Calculated properties

Q: What does MS-B86bl give for Os2As2TeSe (No. 2) (remark: doubtful: it includes the strain energy of another functional's geometry)?
A: The formation energy is -0.19 eV/atom.

Task: estimate the PET-OMat-S (machine-learned potential) result for RuSi (No. 129).
Answer: formation energy -0.48 eV/atom
As measured, RuSi (phase not stated) has a formation enthalpy of -67 kJ/mol (298 K).

Q: What does LDA give for Ba3Al2Ge2 (Immm)?
A: The formation energy is -0.54 eV/atom.

Q: What does MS1 give for Sr4PbSeI2 (P2/m) (remark: doubtful: it includes the strain energy of another functional's geometry)?
A: The formation energy is -1.44 eV/atom.